{"compound": "amorphous InGaZnO₄ with a low mass density of 4.75 g cm⁻³", "system": "O atom (bonded to 3 In; 2.96 Å from the defect) at interstitial H (charge -1; as a hydroxyl; nearest metals Zn at 2.3 Å, In at 2.6 Å, In at 2.7 Å, In at 2.8 Å and Ga at 2.9 Å)", "method": "r²SCAN", "remark": "such values missed their lab check; a learned potential made the glass; metals trap two of the electrons, and in HSE06 such forms are almost never as stable as charge +1; includes a lasting rearrangement of the glass", "¹⁷O quadrupole coupling constant (C_Q) [MHz]": 5.17, "quadrupolar asymmetry": 0.64}